Calculated properties

When CaMgLa₂ in P4/mmm is calculated with r²SCAN+SOC, the density of states within about 0.4 eV of the Fermi energy is 1.134 states/eV per atom.